First-principles data

Compound  Space group  Case  Theory  Remark  Result
reaction SiF4* → SiF3* + F* on Ru/Si-terminated CsCl-type RuSi(110) precovered with 14.4 Si per nm²  -  0.97 nm² cell  r2SCAN+rVV10//rev-vdW-DF2  the same calculation in rev-vdW-DF2 missed its lab check on clean surfaces' barriers; the surface itself rearranges  Ea,rev (from separately adsorbed products) 1.11 eV
NH2/NH-terminated β-Si3N4(0001) (6.0 NH2/nm², 6.0 NH/nm²)  -  etch step (*N)2(*NH)Si(CH3) + HCl(g) → (*N)2(*NH)SiCl + CH4(g) (HCl replacing CH3), 1.50 nm² cell  HSE06-D3(BJ)//r2SCAN+rVV10 with a CCSD(T) cluster correction  r2SCAN+rVV10 missed its lab check on barriers; a higher saddle may lie on the way; a proton is already shared or passed in the adsorbed state; the saddle may be that of another motion  ΔE‡ relative to the adsorbed reactants 2.10 eV; overall reaction barrier, taken as the greatest climb from any state to a later one on the energy profile including desorption 2.10 eV
α-quartz GeO2  P3121  point defect N(O), net spin 1 μB at charge 0 and 0 μB at charge -1  HISS  this method missed its lab check  (0/-) charge transition level above the VBM 4.37 eV; (0/-) charge transition level below the CBM 2.55 eV
InAlP2  P-4m2  interstitial Mg, with the pure elements as reservoirs  r2SCAN with HSE06 band edges  a lower state may be missing; not checked against measurements  formation energy (EF = Eg/2) 1.01 eV; q minimizing the formation energy E_f(q) at EF = Eg/2 above the VBM 2 e